Calculated properties

Crystal & Case & Theory & Remark & Nearest-neighbour distance from adsorbate Si to surface Si [Å] & Largest Si-H bond length inside the adsorbate [Å] & Longest silicon-silicon bond length in the adsorbate [Å] \\
\hline
SiH$_3$SiH$_2$SiH$_2$ adsorbed on the Si-terminated (111) face of NiSi$_2$ after preadsorption of 5.2 CH$_2$CHCH$_2$ species per nm² & A = 1.15 nm² & rev-vdW-DF2 & the surface itself rearranges; the layer has a lower arrangement that the search missed; the search may have missed a lower arrangement of the layer & 2.38 & 1.50 & 2.36 \\